crystal & system & theory & remark & result \\
\hline
clean distorted cubic TaN(100) surface with an adsorbed In_2 cluster & energetically preferred flat adsorption geometry & GGA-PBEsol & a soft, vacancy-free slab, unlike the real crystal & minimum In–In distance within the cluster 3.14 Å; minimum distance to surface N atoms 2.37 Å; total Bader charge of the cluster 0.08 e; cluster-projected net spin moment, Hirshfeld scheme 0.0 μB; adhesion energy relative to the free cluster frozen in its supported geometry (positive = bound) 3.82 eV \\
In_5 cluster on Mo(110) with a 1/2 ML (2×1) O overlayer in threefold hollows & energetically preferred flat adsorption geometry & r²SCAN+rVV10 & - & minimum In–In distance within the cluster 3.10 Å; minimum distance to surface O atoms 2.38 Å; total Bader charge of the cluster 1.80 e; cluster-projected net spin moment, Hirshfeld scheme 0.0 μB; adhesion energy relative to the free cluster frozen in its supported geometry (positive = bound) 9.46 eV \\
4-atom In cluster on clean beta-phase Mo$_{2}$N(001) & most stable 3D or vertical isomer & GGA-PBEsol & - & minimum In–In distance within the cluster 2.84 Å; minimum distance to surface N atoms 2.38 Å; total Bader charge of the cluster 0.04 e; cluster-projected net spin moment, Hirshfeld scheme 0.0 μB; adhesion energy relative to the free cluster frozen in its supported geometry (positive = bound) 7.51 eV \\
a 6-atom In cluster on Pt(111) & lowest heaped or upright form & r²SCAN+rVV10 & the program warned about an electronic state & minimum In–In distance within the cluster 3.08 Å; minimum distance to surface Pt atoms 2.61 Å; total Bader charge of the cluster 2.74 e; cluster-projected net spin moment, Hirshfeld scheme 0.0 μB; adhesion energy relative to the free cluster frozen in its supported geometry (positive = bound) 14.91 eV \\
supported In_3 on the bare CoSi$_{2}$(111) surface terminated by the Si-Co-Si trilayer & energetically preferred flat adsorption geometry & r²SCAN+rVV10 & - & minimum In–In distance within the cluster 3.76 Å; minimum distance to surface Si atoms 2.89 Å; total Bader charge of the cluster 1.17 e; cluster-projected net spin moment, Hirshfeld scheme 0.0 μB; adhesion energy relative to the free cluster frozen in its supported geometry (positive = bound) 8.21 eV \\
a 6-atom In cluster on hydroxylated monoclinic HfO2(-111), with 2.3 terminal OH and 2.3 bridging OH per nm² & lowest heaped or upright form & r²SCAN+rVV10 & - & minimum In–In distance within the cluster 2.80 Å; minimum distance to surface O atoms 2.34 Å; total Bader charge of the cluster 0.65 e; cluster-projected net spin moment, Hirshfeld scheme 0.0 μB; adhesion energy relative to the free cluster frozen in its supported geometry (positive = bound) 3.63 eV \\
4-atom In nanocluster on the (101) face of α-cristobalite SiO$_{2}$ carrying 2.4 Me3SiO groups/nm² and 2.4 OH groups/nm² & most stable 3D or vertical isomer & r²SCAN+rVV10 & may include a change of the surface itself; an atom lies within the surface & minimum In–In distance within the cluster 2.86 Å; minimum distance to surface H atoms 2.85 Å; total Bader charge of the cluster 0.22 e; cluster-projected net spin moment, Hirshfeld scheme 1.7 μB; adhesion energy relative to the free cluster frozen in its supported geometry (positive = bound) 0.63 eV \\